Simulation summary

Calculations on BaNi₂₀N₄ in P4/mmm, tetragonal with r²SCAN yield a shear modulus of 37 GPa and a Young's modulus of 99 GPa. With r²SCAN, we obtain for Ta₄WGe₃ in I4/mcm, tetragonal a shear modulus of 117 GPa and a Young's modulus of 298 GPa. Calculations on Li2Mg2W2O9 in P3c1 with r²SCAN yield a shear modulus of 58 GPa and a Young's modulus of 149 GPa. With r²SCAN, we obtain for CoNi₂B in Pnma, orthorhombic a shear modulus of 88 GPa and a Young's modulus of 236 GPa. With r²SCAN, we obtain for La₃Ga₃Al₂HfO₁₄ in P321, trigonal a shear modulus of 52 GPa and a Young's modulus of 137 GPa. With r²SCAN, we obtain for Lu₂HfO₅ in Pnma, orthorhombic a shear modulus of 73 GPa and a Young's modulus of 189 GPa. With r²SCAN, we obtain for Mg3BiN in P63/mmc a shear modulus of 53 GPa and a Young's modulus of 129 GPa. With r²SCAN, we obtain for Sr₂Ca₃C₃P₂ in Pnma, orthorhombic a shear modulus of 37 GPa and a Young's modulus of 90 GPa. With r²SCAN+U, we obtain for Ni₅OF₈ in C2/m, monoclinic a shear modulus of 35 GPa and a Young's modulus of 91 GPa. With r²SCAN, we obtain for Hf₃Nb₂Sb₃ in P4/mmm, tetragonal a shear modulus of 35 GPa and a Young's modulus of 96 GPa. Calculations on CoRhGa₂ in Fm3̄m, cubic with r²SCAN yield a shear modulus of 73 GPa and a Young's modulus of 193 GPa. With r²SCAN, we obtain for Nb4WCN4 in C2 a shear modulus of 235 GPa and a Young's modulus of 574 GPa. Calculations on PaOI3 in C2/m with r²SCAN+rVV10 yield a shear modulus of 8 GPa and a Young's modulus of 22 GPa. Calculations on Sr₂La₂Cu₃O₁₀ in I4/mmm, tetragonal with r²SCAN yield a shear modulus of 86 GPa and a Young's modulus of 218 GPa. Calculations on Ga₂TiO₅ in Pnma, orthorhombic with r²SCAN yield a shear modulus of 77 GPa and a Young's modulus of 203 GPa. With r²SCAN, we obtain for Nb₅Ge₂P in I4/mcm, tetragonal a shear modulus of 99 GPa and a Young's modulus of 255 GPa. With r²SCAN+rVV10, we obtain for B₃ON₂F in P2₁/c, monoclinic a shear modulus of 33 GPa and a Young's modulus of 81 GPa. With r²SCAN+rVV10, we obtain for CsLa₂PS₂ in P3̄m1, trigonal a shear modulus of 28 GPa and a Young's modulus of 71 GPa. Calculations on Ba₄Bi₂RhIrO₁₀ in C2, monoclinic with r²SCAN yield a shear modulus of 39 GPa and a Young's modulus of 100 GPa. Calculations on CsTh₂Sb₃ in P3̄m1, trigonal with r²SCAN+rVV10 yield a shear modulus of 21 GPa and a Young's modulus of 54 GPa. Calculations on BaLa₆ThAs₇O in P4/mmm, tetragonal with r²SCAN+rVV10 yield a shear modulus of 44 GPa and a Young's modulus of 111 GPa. Calculations on Ba₄GeSi in P4/mmm, tetragonal with r²SCAN yield a shear modulus of 12 GPa and a Young's modulus of 30 GPa. Calculations on Mg₈Zn₈Sn₈Ge₈AsN₃₁ in P1, triclinic with r²SCAN yield a shear modulus of 77 GPa and a Young's modulus of 198 GPa. Calculations on half-Heusler TiPtGe in F-43m with r²SCAN yield a shear modulus of 67 GPa and a Young's modulus of 178 GPa. Calculations on Mg₈NbSb₃N₁₂ in P2, monoclinic with r²SCAN yield a shear modulus of 131 GPa and a Young's modulus of 314 GPa. With r²SCAN, we obtain for TiTaN₂ in P4/mmm, tetragonal a shear modulus of 179 GPa and a Young's modulus of 454 GPa. Calculations on Na9Ti3AlAs8 in P1 with r²SCAN+rVV10 yield a shear modulus of 10 GPa and a Young's modulus of 28 GPa. Calculations on Ag₇Cu₈Al₁₆S₃₂Br in Cmm2, orthorhombic with r²SCAN yield a shear modulus of 27 GPa and a Young's modulus of 73 GPa. Calculations on Zr6C5N in C2/m with r²SCAN yield a shear modulus of 183 GPa and a Young's modulus of 436 GPa. With r²SCAN+rVV10, we obtain for stannite-type Ag₂ZnGeSe₄ a shear modulus of 16 GPa and a Young's modulus of 44 GPa. With r²SCAN, we obtain for Cu₇S₄ in Pnma, orthorhombic a shear modulus of 18 GPa and a Young's modulus of 52 GPa. Calculations on Hf2MnCd2 in I4/mmm with r²SCAN yield a shear modulus of 37 GPa and a Young's modulus of 97 GPa.